Simulation summary

According to r2SCAN ΔSCF on r2SCAN+rVV10 geometries, a C atom (bonded to 3 F and C) of gaseous trifluoroacetylacetone (enol) (Htfac) (free molecule) has a C 1s CEBE (vs. vacuum, calibrated to one measured line) of 298.22 eV, a C 1s binding energy shift relative to C bonded to 4 H in gas-phase CH₄ of 7.38 eV, a C 1s XPS shift due to initial-state effects, relative to C with 4 bonded H neighbors in CH₄ vapor of 7.68 eV and a C 1s core-level shift minus its initial-state part, relative to C bonded to 4 H in gas-phase CH₄ of -0.30 eV.

At the r2SCAN ΔSCF level, Se on Si's site next to interstitial N in diamond cubic Si (Fd-3m) (charge +1, atom: N with 3 Si at 1.71 to 1.76 Å, part of the defect) (remark: such values missed their lab check; one k-point can split like atoms by about 0.3 eV) shows a N 1s binding energy minus that of nitrogen substituting for silicon in charge state -1 of -0.17 eV, a N 1s initial-state CLS vs. N_Si (q = -1) of -0.48 eV and a final-state contribution to the N 1s core-level shift relative to N on the Si site in charge state -1 of 0.31 eV.

At the r2SCAN-D4//ωB97X-D3(BJ) level, the gas-phase dissociative electron attachment e⁻ + CuCp(NMe3) → Cu(NMe3) + Cp⁻ (remark: not checked against measurements) shows a thermochemical threshold Eth(0 K) of 1.49 eV.

According to B2GP-PLYP-D3(BJ)//ωB97X-D3(BJ), the gas-phase dissociative electron attachment e⁻ + Ge(O)Me → GeMe + O⁻ (remark: not checked against measurements) has a thermochemical threshold Eth(0 K) of 3.26 eV.

At the r2SCAN on r2SCAN+rVV10 geometries level, one Xe atom in amorphous fluorinated silicon oxide (SiOF) with 7 at.% fluorine (simulation cell Si₃₆F₈O₆₈) (lowest-energy solute site in one amorphous cell, centred 3.3 Å from the nearest atom of the solute-free host, minimum solute–host separation r(Xe–F) = 3.36 Å) (remark: not checked against measurements; the glass is a bond-switching model) shows an E_sol (vs. free gas, < 0 if bound) of -0.02 eV.

According to rev-vdW-DF2, one hafnium atom incorporated on the titanium sublattice of Al₃Ti at 1.3 Å below the aluminum-terminated (110) face (remark: this method missed its lab check on pure metals; reference state: run without spin, though it may be magnetic) has an energy of the impurity at this site relative to the same kind of site 4.0 Å deep (negative means more stable here) of -0.01 eV.

At the r²SCAN level, a native carbon interstitial in 4H-SiC (P6₃mc) (4H polytype, charge -2, C1 symmetry, local vibrational mode: the highest of 2, an asymmetric C-C-Si stretch) shows a harmonic wavenumber of 1348 1/cm, a harmonic vibrational wavenumber after ¹²C → ¹³C isotopic substitution of the defect's C of 1314 1/cm and a harmonic LVM frequency ω with ¹³C instead of ¹²C at one neighbour 1.47 Å from the defect C atom of 1334 1/cm.

According to RPA@PBEsol//r2SCAN+rVV10, NH₃ on rutile TiO₂(110) with a chlorinated surface of 2.6 terminal and 2.6 bridging Cl per nm² (molecularly adsorbed at 0.87 per nm²) (remark: not checked against measurements; depends on the slab's thickness) has an adsorption energy E_ads (negative = exothermic) of -1.46 eV.

According to r²SCAN, substitutional P on Ti sites at the (131) twin boundary of C54-TiSi₂ (solute coverage of one atom per 0.73 nm², a < b < c setting) (remark: not checked against measurements) has a Rice-Wang change in cleavage work per impurity atom (negative when embrittling), impurity at its minimum-energy site on either cleaved surface of -2.14 eV, a work of separation with solute minus that without, per area (solute at the most stable site of either fracture surface) of -0.47 J/m2 and an energy to transfer the solute from a substitutional site in bulk TiSi₂ to its most stable site on either fracture surface of -3.29 eV.

According to ωB97M-V//r2SCAN+rVV10, the reaction Ni* + 2 Hacnac(g) → Ni vacancy holding 2 H + Ni(acnac)2(g) (acnac = 4-iminopent-2-en-2-olate) at a top Ni atom (originally bonded to 5 O) on bare (100) facet of NiO (1.38 nm² surface cell) (remark: r2SCAN+rVV10 missed its lab check on which materials etch) has an overall reaction energy per atom removed of 0.09 eV.

At the CCSD(T)//ωB97X-D3(BJ) level, the gas-phase dissociative ionization e⁻ + Zn(NEtMe) → Zn⁺ + NEtMe + 2 e⁻ (remark: not checked against measurements) shows a thermochemical threshold Eth(0 K) of 9.96 eV.

According to ωB97M-V//ωB97X-D3(BJ), gaseous RhF2(OH) (name: difluoro(hydroxo)rhodium) has a ground-state spin multiplicity (2S + 1) of 3.